First-principles data

Within RPBE//rev-vdW-DF2, the reaction W((CH3)3CN)2(N(CH3)2)2(g) → W(s) + 2 CH3C(CH2)CH3(g) + 2 CH3NCH2(g) + 2 H2(g) + N2(g) (remark: this method missed its lab check, putting depositions too far uphill) is found to have an electronic reaction energy of 2.99 eV, a reaction free energy with each gas at 1 bar (200 °C) of -2.05 eV, a reaction free energy with each gas at 1 bar (300 °C) of -2.93 eV and a reaction free energy with each gas at 1 bar (400 °C) of -3.83 eV.
the reaction Co(Me-amd)2(g) + 4 HCOOH(g) → Co(s) + 4 HCN(g) + 8 CO(g) + 11 H2(g) (Me-amd: N,N'-dimethylacetamidinate) was studied in optB88-vdW//rev-vdW-DF2 (remark: this method missed its lab check, putting depositions too far uphill), where its electronic reaction energy equals 15.45 eV, its reaction free energy with each gas at 1 bar (200 °C) equals 0.82 eV, its reaction free energy with each gas at 1 bar (300 °C) equals -1.62 eV and its reaction free energy with each gas at 1 bar (400 °C) equals -4.07 eV.
Within optB88-vdW//rev-vdW-DF2, the reaction MoCp2Cl2(g) + 10/9 O3(g) → Mo(s) + 4/3 CpH(g) + 10/3 CO(g) + 2 HCl(g) (remark: this method missed its lab check, putting depositions too far uphill) is found to have an electronic reaction energy of -3.34 eV, a reaction free energy with each gas at 1 bar (200 °C) of -7.25 eV, a reaction free energy with each gas at 1 bar (300 °C) of -7.97 eV and a reaction free energy with each gas at 1 bar (400 °C) of -8.69 eV.
Within rev-vdW-DF2, the reaction Ru(tmm)(CO)3(g) + AlH(CH3)2(g) → RuAl(s) + 2 CH3CCH(g) + 3 CO(g) + 5/2 H2(g) (tmm: trimethylenemethane) (remark: this method missed its lab check, putting depositions too far uphill) is found to have an electronic reaction energy of 4.60 eV, a reaction free energy with each gas at 1 bar (200 °C) of 0.53 eV, a reaction free energy with each gas at 1 bar (300 °C) of -0.20 eV and a reaction free energy with each gas at 1 bar (400 °C) of -0.93 eV.
Within r2SCAN+rVV10//rev-vdW-DF2, the reaction Ru(acac)2(CO)2(g) + 5 O2(g) → Ru(s) + 4 CO2(g) + 8 CO(g) + 7 H2(g) (acac: acetylacetonate) (remark: this method missed its lab check, putting depositions too far uphill) is found to have an electronic reaction energy of -7.18 eV, a reaction free energy with each gas at 1 bar (200 °C) of -17.51 eV, a reaction free energy with each gas at 1 bar (300 °C) of -19.29 eV and a reaction free energy with each gas at 1 bar (400 °C) of -21.08 eV.
the reaction Sc(N(CH3)2)3(g) + 1/3 Si3H8(g) → ScSi(s) + 3 CH3NCH2(g) + 17/6 H2(g) was studied in r2SCAN+rVV10//rev-vdW-DF2 (remark: this method missed its lab check, putting depositions too far uphill), where its electronic reaction energy equals 2.92 eV, its reaction free energy with each gas at 1 bar (200 °C) equals -0.34 eV, its reaction free energy with each gas at 1 bar (300 °C) equals -0.91 eV and its reaction free energy with each gas at 1 bar (400 °C) equals -1.49 eV.
Within RPBE//rev-vdW-DF2, the reaction NiCp2(g) + 10 HCOOH(g) → Ni(s) + 20 CO(g) + 15 H2(g) (remark: this method missed its lab check, putting depositions too far uphill) is found to have an electronic reaction energy of 19.06 eV, a reaction free energy with each gas at 1 bar (200 °C) of -0.78 eV, a reaction free energy with each gas at 1 bar (300 °C) of -4.10 eV and a reaction free energy with each gas at 1 bar (400 °C) of -7.43 eV.
Within RPBE//rev-vdW-DF2, the reaction Zr(CH3)2Cp2(g) + 37/6 SiH2Cl2(g) → ZrSi2(s) + CpH(g) + 25/6 SiCl2(g) + 7/2 C2H4(g) + 13/6 H2(g) + 4 HCl(g) (remark: this method missed its lab check, putting depositions too far uphill) is found to have an electronic reaction energy of 8.93 eV, a reaction free energy with each gas at 1 bar (200 °C) of 3.50 eV, a reaction free energy with each gas at 1 bar (300 °C) of 2.41 eV and a reaction free energy with each gas at 1 bar (400 °C) of 1.34 eV.
the reaction MoF6(g) + 21/2 SiH2I2(g) → MoSi2(s) + 3/2 SiF4(g) + 7 SiHI3(g) + 7 H2(g) was studied in optB88-vdW//rev-vdW-DF2 (remark: this method missed its lab check, putting depositions too far uphill), where its electronic reaction energy equals -7.65 eV, its reaction free energy with each gas at 1 bar (200 °C) equals -9.30 eV, its reaction free energy with each gas at 1 bar (300 °C) equals -9.60 eV and its reaction free energy with each gas at 1 bar (400 °C) equals -9.92 eV.
the reaction Co(CH2CHCH2)(CO)3(g) + 2 SiH3CH3(g) → CoSi2(s) + 5/2 C2H4(g) + 3 CO(g) + 7/2 H2(g) was studied in RPBE//rev-vdW-DF2 (remark: this method missed its lab check, putting depositions too far uphill), where its electronic reaction energy equals 2.70 eV, its reaction free energy with each gas at 1 bar (200 °C) equals -1.34 eV, its reaction free energy with each gas at 1 bar (300 °C) equals -2.09 eV and its reaction free energy with each gas at 1 bar (400 °C) equals -2.83 eV.
Within rev-vdW-DF2, the reaction Ti(N(CH3)2)4(g) + 3/2 SiH3Cl(g) → TiSi(s) + 1/2 SiHCl3(g) + 4 CH3NCH2(g) + 4 H2(g) (remark: this method missed its lab check, putting depositions too far uphill) is found to have an electronic reaction energy of 4.79 eV, a reaction free energy with each gas at 1 bar (200 °C) of 0.29 eV, a reaction free energy with each gas at 1 bar (300 °C) of -0.49 eV and a reaction free energy with each gas at 1 bar (400 °C) of -1.28 eV.
the reaction Ti(CH3CH(CH3)O)4(g) + 1/2 [AlI3]2(g) + 3/2 H2(g) → TiAl(s) + 2 CH3CH(CH3)OH(g) + 2 CH3C(CH3)O(g) + 3 HI(g) was studied in r2SCAN+rVV10//rev-vdW-DF2 (remark: this method missed its lab check, putting depositions too far uphill), where its electronic reaction energy equals 8.63 eV, its reaction free energy with each gas at 1 bar (200 °C) equals 5.24 eV, its reaction free energy with each gas at 1 bar (300 °C) equals 4.59 eV and its reaction free energy with each gas at 1 bar (400 °C) equals 3.96 eV.